1T-HfSe2 in P-3m1, trigonal; r2SCAN+D4; CBM effective mass 0.53 m0
Ge2Te3I4 in C2/m, monoclinic; r2SCAN+D4; CBM effective mass 0.38 m0
β-B2O3; r2SCAN meta-GGA; CBM effective mass 0.62 m0
TlMg2TaO6 in R3; r2SCAN meta-GGA; CBM effective mass 0.51 m0
Tl3NbS4 (thallium niobium sulfide) in I-43m, cubic; r2SCAN meta-GGA; CBM effective mass 1.92 m0
hexagonal Na3P in P63/mmc; r2SCAN meta-GGA; CBM effective mass 0.15 m0
NaNbN2 (sodium niobium nitride) in P6_3/mmc, hexagonal; r2SCAN+rVV10; CBM effective mass 0.68 m0
MgIn2Te3I2 in P3m1; r2SCAN+rVV10; CBM effective mass 0.55 m0
CdZnGe2P4 in I-4, tetragonal; r2SCAN meta-GGA; CBM effective mass 0.26 m0
Li3MnBr5 in P1; r2SCAN+U; CBM effective mass 3.36 m0
Cs2HgO2 (cesium mercury oxide) in I4/mmm, tetragonal; r2SCAN meta-GGA; CBM effective mass 0.99 m0
SrBe2N2 (strontium beryllium nitride) in I4/mcm, tetragonal; r2SCAN+rVV10; CBM effective mass 0.42 m0